First-principles data

When Be$_3$La$_2$AsP$_3$ (P$\bar{6}$m2) is calculated with PBE (remark: doubtful: the cell and its end members may not have kept one structure), the mixing enthalpy with respect to P$\bar{6}$m2 Be$_3$La$_2$P$_4$ and P$\bar{6}$m2 Be$_3$La$_2$As$_4$ is 0.532 meV atom⁻¹.